DFT results

Q: What does PBEsol with a finer k-mesh on r2SCAN+rVV10 geometries give for a zero-bias MIM junction of FE Hf$_{0.5}$Zr$_{0.5}$O$_{2}$(111) (Pca2_1) with Ru(0001) on both sides (6 cation planes thick, ordered alloy, hcp Ru strained to fit the film, abrupt single-domain model, polarization counted from cubic fluorite, with In in place of all the outermost cations and 1/2 O removed for each outermost cation at its top interface) (remark: not checked against measurements)?
A: The net energy change on reversing the polarization from down to up is -0.60 J/m^2.

Q: What does PBEsol on r2SCAN+rVV10 geometries give for a free-standing (101) film of 6 cation layers cut from anatase (I41/amd) TiO2 (2×1 cell, bare, doped with 2 Sm for Ti and 1 O vacancy per 39 Å² cell, dopants in the second cation layer) (remark: the same calculation in r2SCAN+rVV10 missed its lab check)?
A: The E$_{seg}$ (vs. film center, < 0 favorable) is -0.188 eV per Sm.